Computed values

DFT (PBEsol) gives tetragonal Ir5CuAl4 [P4/mmm] an electronic DOS in a window of about ±0.2 eV centered on the Fermi energy of 0.288 states/eV per atom.
rVV10 predicts that orthorhombic ordered HfBr2.5Cl0.5 [Amm2] (remark: without LO-TO splitting) has a highest optical phonon frequency at Γ of 277 cm^-1.
r2SCAN meta-GGA predicts that tetragonal VPd7 [I4/mmm] (+1% biaxial strain in the (110) plane) has an a-axis length of 3.914 Å, a length of lattice vector c of 15.50 Å, a density of 11.13 g/cc, a mean distance to the closest neighbouring atom of 2.700 Å, a shortest V nearest-neighbour distance of 2.686 Å and a distance from V to its farthest first-shell neighbor of 2.793 Å.
r2SCAN meta-GGA gives hexagonal Zr6CrSb2 [P-62m] (-1.5% uniaxial strain along [1-100], other dimensions held) an electronic DOS in a window of about ±0.2 eV centered on the Fermi energy of 0.823 states/eV per atom, a total energy per atom referenced to zero strain of 2.534 meV/atom and a σ (uniaxial, tension positive) of -2.610 GPa.
r2SCAN meta-GGA gives orthorhombic Ta3Au [Cmmm] (at 8 GPa) an aggregate shear-wave velocity VS of 1.942 km s⁻¹ and an elastic Debye temperature θD of 253.2 K.
r2SCAN+rVV10 predicts that orthorhombic cadmium ferrite [Imma] has a net magnetic moment μ of 0.00 μB per atom.
HSE06 hybrid DFT gives hexagonal MoCo7 [P-6m2] (remark: doubtful: the run may have ended in a false, metastable or unconverged electronic or spin state) a cell volume per atom of 12.4 Å3/atom.
DFT (PBEsol) predicts that trigonal MgCd2Zn3S6 [P3m1] (+1% biaxial strain in the (11-20) plane) has a CBM effective mass of 0.16 mₑ.
GW (G₀W₀@PBE) gives orthorhombic mercuric chloride [Pnma] (+1.5% biaxial strain in the (100) plane) a calculated energy gap of 5.22 eV. In the lab, unstrained HgCl2 (Pnma) shows a band gap of 4.4 eV.
DFT (PBEsol) predicts that orthorhombic Ag2PbSSe2 [Cmc21] (on the lattice of Ag2SnSSe2) has an electronic DOS in a window of about ±0.4 eV centered on the Fermi energy of 0.436 states/eV per atom.
DFT-LDA gives cubic MnHg3Se4 [P-43m] (+1% biaxial strain in the (111) plane) an electronic DOS in a window of about ±0.2 eV centered on the Fermi energy of 0.082 states/eV per atom, a spin polarization ratio near the Fermi energy of 39.15 %, a largest local spin magnetic moment μ_spin of 3.937 Bohr magnetons, a MCA energy (positive for easy-axis anisotropy) of 0.000 meV/atom, a magnetocrystalline anisotropy constant K (K > 0 for an easy axis) of -0.001 MJ/m³ and an orbital magnetic moment μL of the most magnetic species of 0.014 Bohr magnetons.
r2SCAN meta-GGA gives monoclinic Ag5Cu3 [P2/m] (-0.8% biaxial strain in the (001) plane) an electronic DOS in a window of about ±0.2 eV centered on the Fermi energy of 0.289 states/eV per atom, a total energy per atom referenced to zero strain of 1.041 meV/atom and a mean in-plane stress (negative in compression) of -1.197 GPa.
LAK gives TiNbMoCu [Pmmm] a calculated energy gap of 0.00 eV.
PBEsol+DMFT gives orthorhombic Co4Pd3Ir [Immm] a maximum long-time d-shell magnetic moment in the paramagnetic phase of 1.569 Bohr magnetons, a largest unscreened (instantaneous) d-shell local moment of 1.879 Bohr magnetons and a m*/m_band of 4.282.
DFT (PBEsol) predicts that trigonal BaOsFeO6 [P-31m] has an electronic DOS in a window of about ±0.4 eV centered on the Fermi energy of 0.440 states/eV per atom, a spin polarization ratio near the Fermi energy of -28.73 %, a largest local spin magnetic moment μ_spin of 2.168 Bohr magnetons and an energy relative to the P312 ordering of 87.32 meV/atom.
optPBE-vdW predicts that Ni2Co3In3 [P-62m] (on the lattice of Pd2Co3In3) has a net magnetic moment μ of 0.57 μB per atom.
DFT (PBEsol) gives monoclinic AuAg2Sn4 [C2/m] a B0 of 76 GPa.
r2SCAN meta-GGA predicts that Ni3AuC [Pm-3m] (on the lattice of Ni3AuO) has a B0 of 204 GPa.
HSE06+D3(BJ) gives triclinic C6H9N5Pd [P-1] a calculated energy gap of 4.79 eV.
r2SCAN meta-GGA gives tetragonal Ta2Sn [I4/mmm] a B0 of 177 GPa.
PET-OMAD-S (machine-learned potential) predicts that orthorhombic nickel trialuminide [Pmmm] (-1.6% biaxial strain in the (010) plane) has a cell volume per atom of 13.5 Å3/atom.
r2SCAN meta-GGA gives La2Rh3Hg [R-3m] a ΔEf of -0.61 eV atom⁻¹.
optB88-vdW predicts that Cd2Zn3Ga3 [R32] has a calculated energy gap of 0.00 eV.
PET-OMAD-S (machine-learned potential) predicts that rhombohedral Ga7P2As4Sb [R3m] has a B0 of 65 GPa.